## W(110) on a SrO-ended SrTiO3(001) substrate
r²SCAN+rVV10 results
remark: the interface didn't stay intact; this method failed a lab check: a work of adhesion's change between two substrates
interfacial cleavage energy: 1.17 J m-2
min(W_sep, 2γ_metal): 1.17 J m-2
θ_c: 135 deg

## GaP(001) covered by Sb
DFT (r2SCAN) results
interface energy: 0.76 J m-2

## crystalline RuTa on amorphous HfSiO4 with 7 O/nm² between them
DFT (r2SCAN) results
remark: a learned potential made the glass; this method failed its lab check
effective work function of the metal on the dielectric: 4.609 eV

## 1L-WTe2/1L-WSeTe
HSE06 with r²SCAN's spin-orbit shift results
calculated bandgap of WSeTe: 1.493 eV
calculated bandgap of WTe2: 1.139 eV

## Al3Sc(111) on a Pt2Si(100) substrate
r²SCAN+rVV10 results
film–substrate separation: 2.12 angstrom

## Cu(111) on a NbN(001) substrate
r²SCAN+rVV10 results
interfacial cleavage energy: 2.08 J m-2
min(W_sep, 2γ_metal): 2.08 J m-2
θ_c: 83 deg
film–substrate separation: 2.40 angstrom

## cubic CdS(110)/tetragonal AlGaAs2(112) [zincblende (110)] stack, coincidence cell 2
r²SCAN+rVV10 with HSE06 band edges results
remark: not checked against measurements
valence band step from AlGaAs2 to CdS: -1.24 eV
conduction band step from AlGaAs2 to CdS: -0.88 eV

## Ag3Nb on amorphous SiO2
DFT (r2SCAN) results
remark: a learned potential made the glass
effective work function of the metal on the dielectric: 3.896 eV
work function of the separated electrode: 4.088 eV
rigid work of separation: 0.207 J m-2

## tetragonal ZnSnAs2(100)/cubic GaSb(100) stack, coincidence cell 2
r²SCAN+rVV10 with dielectric-dependent hybrid r²SCAN band edges results
remark: not checked against measurements
valence band step from GaSb to ZnSnAs2: -0.33 eV
conduction band step from GaSb to ZnSnAs2: -0.28 eV

## Fm-3m Pt(110) on I-42d ZnCN2(110)
r²SCAN+rVV10 with HSE06 band edges results
remark: this method failed a lab check: a barrier's change between two metals on one substrate
n-type Schottky barrier: 2.80 eV
p-type Schottky barrier: 2.12 eV

## CoAl(110) on Ni2Si(100) (Co2Si structure)
r²SCAN+rVV10 results
interfacial cleavage energy: 3.72 J m-2
min(W_sep, 2γ_metal): 3.72 J m-2
θ_c: 67 deg
film–substrate separation: 1.72 angstrom

## Fm-3m Cs2TeCl6(110) on Fddd Sc2Se3(001)
r²SCAN+rVV10 with HSE06 band edges results
valence band step from Sc2Se3 to Cs2TeCl6: -2.44 eV
conduction band step from Sc2Se3 to Cs2TeCl6: -0.50 eV

## cubic Dy2O3(110)/cubic HfO2(110) stack
r²SCAN+rVV10 with HSE06 band edges results
remark: 4f levels left out
valence band step from HfO2 to Dy2O3: -0.62 eV
conduction band step from HfO2 to Dy2O3: -0.56 eV

## RhIn on GaN(0001)
DFT (r2SCAN) results
interface energy: 1.66 J m-2

## cubic CaS(100)/monoclinic Sb2AsS2(20-1)
r²SCAN+rVV10 results
work of separation (WoS): 0.40 J m-2
closest atomic contact across the interface: 3.11 angstrom
interface dipole: -0.47 eV

## GaSb(001) covered by TiAl2
r²SCAN with HSE06 band edges results
remark: this method failed its lab check
n-type Schottky barrier: 0.34 eV
p-type Schottky barrier: 0.19 eV

## orthorhombic Cd2GeAs4(100)/cubic CaF2(111)
r²SCAN+rVV10 results
work of separation (WoS): 0.30 J m-2
closest atomic contact across the interface: 3.12 angstrom
interface dipole: -0.04 eV

## HfNCl on ZrNI
r²SCAN+rVV10 with HSE06 band edges results
remark: this method failed a lab check: barrier for holes
valence band step from HfNCl to ZrNI: 2.118 eV

## tetragonal CuAlSe2(110)/cubic AlP(110) stack
r²SCAN+rVV10 with dielectric-dependent hybrid r²SCAN band edges results
remark: this method missed its lab check
conduction band step from AlP to CuAlSe2: 0.41 eV

## Ag(001) on NaCl(001) (rock salt structure)
r²SCAN+rVV10 results
remark: this method failed a lab check: a work of adhesion's change between two substrates
interfacial cleavage energy: 0.39 J m-2
min(W_sep, 2γ_metal): 0.39 J m-2
θ_c: 134 deg

## BAs(001) covered by CuZn
r²SCAN with HSE06 band edges results
remark: this method failed its lab check
n-type Schottky barrier: 1.33 eV
p-type Schottky barrier: 0.43 eV

## GaN/In0.125Al0.875N on GaN(10−10)
HSE06 with spin–orbit coupling results
remark: this method failed a lab check: barrier for holes
valence band step from In0.125Al0.875N to GaN: 0.397 eV

## crystalline Mo3WN4 on amorphous ZrO2, with 7 interfacial O atoms per nm²
DFT (r2SCAN) results
remark: a learned potential made the glass; this method failed its lab check
effective work function of the metal on the dielectric: 5.214 eV

## tetragonal Ga2AsP(100) [zincblende (110)]/cubic BeTe(110)
r²SCAN+rVV10 results
interfacial separation energy per unit area: 1.57 J m-2
minimum atom–atom separation across the interface: 2.15 angstrom
interface dipole: 0.12 eV

## P-6m2 MoP(0001) on I-4 ZnGa2Se4(100)
r²SCAN+rVV10 with HSE06 band edges results
remark: this method failed a lab check: a barrier's change between two metals on one substrate
n-type Schottky barrier: 1.39 eV
p-type Schottky barrier: 1.04 eV

## Si(110) covered by Ru2Si, with segregated N
r²SCAN with HSE06 band edges results
remark: this method failed its lab check
n-type Schottky barrier: 0.71 eV
p-type Schottky barrier: 0.40 eV

## P63/mmc Sc2O2S(0001) on F-43m InP(100)
r²SCAN+rVV10 with HSE06 band edges results
valence band step from InP to Sc2O2S: -1.41 eV
conduction band step from InP to Sc2O2S: 0.45 eV

## orthorhombic SrBi2Ta2O9(100)/cubic LaAlO3(110) stack
r²SCAN+rVV10 with HSE06 band edges results
valence band step from LaAlO3 to SrBi2Ta2O9: 0.40 eV
conduction band step from LaAlO3 to SrBi2Ta2O9: -0.73 eV

## Si(111) covered by Hf2Ga3
DFT (r2SCAN) results
interface energy: 0.82 J m-2

## cubic PrHg(100)/tetragonal GeO2(100)
r²SCAN+rVV10 results
remark: this method failed a lab check: work of separation
work of separation (WoS): 3.37 J m-2

## NiSi(001)/Si(001), H interstitial at the interface, impurity sheet density 0.56×10¹⁴ cm⁻²
DFT (r2SCAN) results
remark: an idealized interface; this method failed its lab check
dopant-induced shift of the electron Schottky barrier: -0.01 eV

## cubic AlP(100)/tetragonal Ga2AsP(001) [zincblende (100)] stack, coincidence cell 4
r²SCAN+rVV10 results
remark: not checked against measurements
valence band step from Ga2AsP to AlP: -0.92 eV
conduction band step from Ga2AsP to AlP: -0.43 eV